{"formula": "N on O's site with added F near the interface of amorphous SiO2 on amorphous InGaZnO4 (model 2)", "case": "1.5 Å into the amorphous InGaZnO4 from interface 1", "xc": "r2SCAN", "remark": "one site in one model; includes a wider rearrangement of the stack; not checked against measurements", "binding energy of F relative to interstitial F at 7.0 Å into the amorphous InGaZnO4, positive for bound, EF at the a-InGaZnO4 midgap [eV]": 0.91, "fluorine binding energy with respect to interstitial F 7.0 Å into amorphous InGaZnO4 (positive = bound), Fermi level at the conduction-band minimum of amorphous InGaZnO4 [eV]": 0.23}
{"formula": "the gas-phase reaction Y(iPr)Cl2 → YCl2 + iPr", "xc": "a collision-limit estimate on ωB97M(2)//PBE0-D3(BJ)", "remark": "not checked against measurements", "log10(k∞,max/s⁻¹) at 200 °C": -8.4, "log10(k∞,max/s⁻¹) at 300 °C": -3.5, "log10(k∞,max/s⁻¹) at 400 °C": -0.1}
{"formula": "loss of one Cl atom from adsorbed SiBrCl2 to the surface, forming SiBrCl* and Cl*, on Si-terminated TaSi2(10-12)", "xc": "rev-vdW-DF2", "chlorine-silicon distance in the activated complex (bond being broken) [Å]": 2.68, "imaginary frequency of the transition state (magnitude, rigid slab) [1/cm]": 26, "net Bader charge of the adsorbate at the transition state [e]": -0.73, "E_ZPE(TS) − E_ZPE(IS) [eV]": -0.01}
{"formula": "porous OSG (SiCOH) network of composition Si27C18O45H54 with three Si atoms for every two methyl groups", "case": "reaction Si-CH3 + H2 → Si-H + CH4 of one molecule with one Si-CH3 bond, at one 1.84 Å bond picked as typical, with the attacked Si bonded to 3 O and 1 C, and the leaving C to 3 H and 1 Si at angles of 111°, 111° and 112° to the bond, before the molecule comes", "xc": "r2SCAN+rVV10", "remark": "the glass is a bond-switching model", "Bader effective charge of the Si being attacked [e]": 3.17, "Bader charge of the leaving carbon [e]": -0.77}
{"formula": "rocksalt YTe", "sg": "Fm-3m, no. 225", "case": "r2SCAN structure", "xc": "HSE06 + Boltzmann transport with a constant mean free path", "remark": "the same calculation in r2SCAN missed its lab check; without dispersion, so weakly bound layers or chains may lie too far apart; the lattice has imaginary phonons at 295 K in one or more functionals", "apparent carrier conc. n_Hall at 295 K (from magnitude of avg. RH) [×10²² cm⁻³]": 2.13, "Hall mobility per nanometre of carrier mean free path (T = 295 K) [cm²/(V s)]": 2.42}
{"formula": "isolated neutral C–Ar diatomic system", "case": "lowest electronic state found, classical scattering by the repulsive part of the potential, C striking Ar at rest, by laboratory energy", "xc": "scalar-relativistic r2SCAN", "remark": "not checked against measurements", "nuclear stopping cross section at 130 eV [eV Å²]": 95.6, "nuclear stopping cross section at 390 eV [eV Å²]": 154, "nuclear stopping cross section at 1301 eV [eV Å²]": 203, "nuclear stopping cross section at 3902 eV [eV Å²]": 233}
{"formula": "bond cleavage in gaseous ReH2⁻ yielding ReH⁻ and a neutral H atom", "xc": "ωB97M-V//ωB97X-D3(BJ)", "remark": "not checked against measurements", "dissociation energy at 0 K [eV]": 3.29}
{"formula": "diamond-cubic Ge", "case": "Mg interstitial, charge +2", "xc": "HSE06 (partly with r2SCAN force constants) + T-matrix", "remark": "not checked against measurements", "resonant frequency of phonon–defect scattering [THz]": 4.6}
{"formula": "Ga0.75Sc0.25N (wurtzite), O content 12.5% of anion sites, compensating cation vacancies 4.17% of cation sites", "case": "stress-free, one quasi-random Ga34Sc12N42O6 cell", "xc": "PBEsol", "remark": "not checked against measurements", "c-axis longitudinal speed of sound under open-circuit conditions [km/s]": 6.91}
{"formula": "alpha-Al2O3", "sg": "R-3c, no. 167", "case": "defect pair of substitutional N on the O site and substitutional C on the Al site, charge 0, C1 symmetry, local vibrational mode: the 2nd highest of 3", "xc": "PBEsol at r2SCAN's lattice", "remark": "its lab check passed, but had no case like this", "harm. freq. [1/cm]": 1137}
{"formula": "gas-phase dissociative electron attachment e⁻ + V(NEtMe)2 → V(NEtMe) + NEtMe⁻", "xc": "r2SCAN-D4//ωB97X-D3(BJ)", "remark": "not checked against measurements", "thermochemical reaction threshold ΔE(0 K) [eV]": 2.51}
{"formula": "diamond cubic Si", "sg": "Fd-3m", "case": "Cd on Si's site, charge -1, spin 1/2, about Cs symmetry, nucleus: Si with 4 Si at 2.36 Å, 5.84 Å from the atom with the most spin, mean of 2 alike", "xc": "HSE06", "remark": "sensitive to the k-mesh", "atomic spin population (Voronoi partitioning) [electrons]": 0.014, "s-projected spin magnetization within the atom's PAW sphere [electrons]": 0.001, "Np↑ − Np↓ in the atom's PAW sphere [electrons]": 0.005}
{"formula": "InGaZnO4 (amorphous, low density, 4.75 g/cm³)", "case": "O atom (neighbours Zn at 1.87 Å (which has 4 O), Zn at 1.99 Å (4 O), Zn at 2.06 Å (5 O), In at 2.24 Å (5 O)), defect-free, quenched sample 3, 1 eV broadening, energy scale calibrated to ZnO's measured peak", "xc": "r2SCAN with half a core hole", "remark": "not checked against measurements; a learned potential made the glass", "peak absorption cross section at the oxygen K edge (1st peak out of 3) [Mb]": 1.15, "O K-edge XAS peak cross-section (peak 2 of 3) [Mb]": 0.76, "σ_peak (O K-edge XAS, peak 3 of 3) [Mb]": 0.68}
{"formula": "Al3Sc", "sg": "Pm-3m, no. 221", "case": "substrate-free layer, 3.03 nm thick, parallel to the (110) plane, 21 atomic layers, both faces Al-terminated", "xc": "r2SCAN", "DOS at EF [states/(eV atom)]": 0.350}
{"formula": "bare Mo(110)", "case": "full inhibitor layer of acetone (bound by acetone → C3H5O* + ½ H2), 1.54 nm² cell, 4.6 molecules per nm²", "xc": "optB88-vdW//r2SCAN+rVV10", "remark": "r2SCAN+rVV10 missed its lab check on layers' densities and losses", "average reaction energy per molecule [eV]": -1.56, "reaction energy for returning the most weakly bound molecule to the layer [eV]": -1.15}
{"formula": "Si dangling bond (backed by two Si and one O) with added OH near the interface of Al2O3 on Si(001)", "case": "0.6 Å into the Si from interface 2, the lower (001) face of Si against Al2O3", "xc": "r2SCAN", "remark": "one site in one model; the passivant also bonds to other atoms; this method missed its lab check", "length of the O-H bond, charge 0 [Å]": 0.970, "O-H stretch harmonic vibrational frequency in the 0 charge state [1/cm]": 3690, "anharmonically corrected O-H stretching frequency, q = 0 [1/cm]": 3513, "harmonic ν̃(O–D) for defect charge 0 [1/cm]": 2686, "O-D stretch frequency including anharmonicity, defect charge 0 [1/cm]": 2592}
{"formula": "isolated neutral Ga–Kr diatomic system", "case": "lowest electronic state found, relative to the separate atoms", "xc": "scalar-relativistic PBE0", "remark": "not checked against measurements", "interaction potential at an internuclear distance of 3.25 Å [eV]": 0.009}
{"formula": "Zn/Hf co-substituted AlN in the layered hexagonal phase, kept flat, with cation-site fractions of 25% and 25%, respectively", "case": "stress-free, one quasi-random Al24Zn12Hf12N48 cell", "xc": "r2SCAN+rVV10", "CN_eff(N)": 4.3, "average bond distance of N to its bonded neighbors [Å]": 2.016}
{"formula": "Gd-doped monoclinic HfO2 (P21/c) with Gd on 6.25% of cation sites and charge-compensating vacancies on 1.56% of O sites", "case": "clamped to the polar phase's (111) plane at +1% biaxial strain, in its own lowest orientation, one quasi-random Hf30Gd2O63 cell", "xc": "PBEsol", "remark": "not checked against measurements; the monoclinic phase is strongly distorted", "smallest of the three pseudocubic lattice parameters [Å]": 5.087, "intermediate pseudocubic lattice parameter [Å]": 5.195, "longest edge of the pseudocubic cell [Å]": 5.420}
{"formula": "SiCH3(ads) → CH3(ads) + Si(ads) on the Ni(111) surface", "xc": "r2SCAN+rVV10//rev-vdW-DF2", "remark": "the same calculation in rev-vdW-DF2 missed its lab check", "activation energy (Ea) relative to the adsorbed reactant state [eV]": 1.46}
{"formula": "the gas-phase ion-pair formation e⁻ + ZnH(NEt2) → Zn(NEt2)⁺ + H⁻ + e⁻", "xc": "B2GP-PLYP-D3(BJ)//ωB97X-D3(BJ)", "remark": "not checked against measurements", "thermochemical reaction threshold ΔE(0 K) [eV]": 10.02}
{"formula": "the gas-phase reaction WF6 + Si(OSiH3)3 → WF5 + SiF(OSiH3)3", "case": "second reactant: a molecular model of an E′ centre, which is a threefold Si with an unpaired electron; surface modeled: silica", "xc": "ωB97X-D3(BJ)", "Hirshfeld charge of W in the first product [e]": 0.94, "length of the newly formed Si–F bond in the second product [Å]": 1.58, "BO_Mayer(Si–F) of the new bond in product 2": 1.22, "q(Si) (Hirshfeld, reaction site, second product) [e]": 0.63}
{"formula": "isolated Co adatom on Co(0001) with in-surface Al at a concentration of 1/4 ML", "xc": "transition-state theory on r2SCAN+rVV10 with RPBE's prefactor", "remark": "not checked against measurements; the added element's arrangement is assumed", "site-to-site jump frequency per path along the easiest direction at 25 °C [s⁻¹]": 17, "site-to-site jump frequency per path along the easiest direction at 100 °C [s⁻¹]": 3100, "site-to-site jump frequency per path along the easiest direction at 250 °C [s⁻¹]": 1.1e+06, "site-to-site jump frequency per path along the easiest direction at 400 °C [s⁻¹]": 3e+07}
{"formula": "H_i near the SiO2/Si0.75Ge0.25(001) interface, Si0.75Ge0.25 coherently strained to Si", "case": "0.9 Å into the Si0.75Ge0.25 from interface 2, bonded to 2 Si at charge +1, bonded to 1 Si at charge -1, Fermi level at the VBM of Si0.75Ge0.25, against H2 molecules", "xc": "r2SCAN", "remark": "one site in one model; not checked against measurements", "formation energy for a defect charge of +1 [eV]": 0.90, "formation energy for a defect charge of 0 [eV]": 1.38, "formation energy for a defect charge of -1 [eV]": 1.62}